Computed values

Q: What does rev-vdW-DF2 give for the bond scission of adsorbed CH3CH2C that gives CH3CHC* and H* on rhodium (100) (remark: this method missed its lab check)?
A: The Ea from the adsorbed reactant is 0.60 eV.